Simulation summary

diamond (carbon), substitutional I, net charge +2, 1 unpaired e⁻, 1E20 defects/cc, free-carrier scattering omitted
functional: HSE06 (partly with r2SCAN force constants) + T-matrix and Boltzmann transport
remark: the same calculation in r2SCAN missed its lab check on dopants that give free carriers; leaves out scattering by the defect's spin or reorientation; from a small supercell, whose images affect the defect strongly
average inverse relaxation time for phonon-defect scattering at 4 THz: 91 ns⁻¹
average inverse relaxation time for phonon-defect scattering at 6 THz: 660 ns⁻¹
average inverse relaxation time for phonon-defect scattering at 8 THz: 170 ns⁻¹
average inverse relaxation time for phonon-defect scattering at 12 THz: 170 ns⁻¹
average inverse relaxation time for phonon-defect scattering at 16 THz: 180 ns⁻¹
average inverse relaxation time for phonon-defect scattering at 24 THz: 150 ns⁻¹

wurtzite aluminum nitride, Zr dopant on an Al site adjacent to a Zn dopant on an Al site, charge +1, spin 1/2, about Cs symmetry, nucleus: Al with 4 N at 1.87 to 1.90 Å, 1.9 Å from the atom with the most spin
functional: hybrid DFT (HSE06)
remark: the isotropic part lacks core polarization
isotropic hyperfine parameter a for ²⁷Al: -24.4 MHz
axial part b of the aluminum-27 hyperfine interaction (A∥ = A_iso + 2b): 1.06 MHz

monoclinic hafnium oxide (space group #14), Nb dopant on a Hf site adjacent to an In dopant on a Hf site, total spin moment of 1 μB in the -1 charge state and 2 μB in the -2 charge state, with a metastable structure in the -1 charge state
functional: DFT (r2SCAN)
remark: the pair isn't bound at some charges; such barriers missed their lab check, and real ones can be far lower
height of the crossing point above the initial-state minimum in the configuration coordinate diagram, electron capture at q = -1: 0.01 eV
Marcus-theory energy barrier to electron capture, initial charge -1: 0.01 eV

amorphous 3:1:1 indium-gallium-zinc oxide, In atom (bonded to 6 O; 3.65 Å from the defect) at an O vacancy holding two H (charge 0; as two H on metals; the missing O was bonded to 2 In and 1 Ga; nearest metals In at 1.8 Å, Ga at 2.0 Å, In at 2.9 Å, Zn at 3.1 Å and In at 3.3 Å)
functional: DFT (r2SCAN)
remark: not checked against measurements; a learned potential made the glass; includes a lasting rearrangement of the glass; with the core hole its sign may differ
In 1s BE shift (initial state only) vs. mean In BE of the defect-free film: -0.47 eV
initial-state contribution to the In 1s binding energy shift, referenced to the same atom with no defect present: -0.14 eV